Calculated properties

ilmenite NaNbO₃ was studied in GGA-PBEsol, where its min. optical phonon freq. at Γ (imag. as negative) equals 158.6 cm-1, its orientationally averaged electronic relative permittivity εr,∞ equals 4.005, its n∞ (orientational average) equals 2.001 and its linear birefringence (e-ray index minus o-ray index) equals -0.419.
Within GGA-PBEsol, Ba₂Cl₅ (Ibam, orthorhombic) (remark: without LO-TO splitting) is found to have an ω_max(Γ) of 221 cm-1.